orthorhombic ZnMg3Se4 (space group Pmn21) by r2SCAN+rVV10 => average volume per atom 25 Å³ per atom
NbV2C2 (space group R-3m) by DFT-r2SCAN => bulk elastic modulus 243 GPa
monoclinic GaNdC (space group C2/m), (11-2) face by DFT-r2SCAN => E_vac − EF 3.4 eV
Sc2Ge3 (space group Immm) by DFT-r2SCAN => root-mean-square Fermi speed ⟨v_F²⟩^(1/2) 5.44 10⁵ m/s, unscreened plasma frequency along a 3.79 eV, plasma frequency for light polarized along b 5.77 eV, ωp,c 3.11 eV
triclinic PbLiP3O9 (space group P-1) by DFT-HSE06 => computed minimum direct energy gap 6.33 eV
monoclinic ThTe2Cl2 (space group C2/m) by DFT-HSE06 => computed energy band gap 1.4 eV
tetragonal ULi4O5 (space group I4/m) by DFT-HSE06 => computed minimum direct energy gap 4.11 eV
Rh2O3(II)-type Al2O3 by Boltzmann equation in r2SCAN+rVV10 => off-diagonal share of the lattice thermal conductivity at 300 K from r2SCAN Boltzmann transport 3.80 %, r2SCAN Boltzmann-transport lattice thermal conductivity anisotropy (highest/lowest direction) at 300 K 1.20, lowest principal lattice thermal conductivity at 300 K from the phonon Boltzmann equation with r2SCAN force constants 20.87 W/m-K, mean phonon Γ/ω at 300 K (r2SCAN BTE) 0.83 %, average lattice thermal conductivity at 300 K (r2SCAN+rVV10) 22.4 W/m-K; vs experiment: Al2O3 (trigonal, R-3c): thermal conductivity 35 W/(m K)
LaTiTaO6 (space group Pna21) by MPB, on r2SCAN with the gap of HSE06 => minimum wavelength for anomalous GVD in a waveguide 647 nm
monoclinic InSc3S6 (space group C2) by DFT-r2SCAN => bulk elastic modulus 58 GPa
monoclinic CdMg2Te3 (space group Cc) by r2SCAN+rVV10 => calculated density 4.46 g/cc, energy relative to competing phases 2 meV atom⁻¹, cohesive energy (E_coh) 2.94 eV/atom
monoclinic N3H (space group Cc) by an optimally tuned hybrid (PBE-based) => computed lowest direct band gap minus fundamental band gap from the optimally tuned hybrid 0.03 eV, tuned short-range Hartree–Fock exchange fraction 42.9 %, Wannier function spread (tuning orbital) 2.18 Å²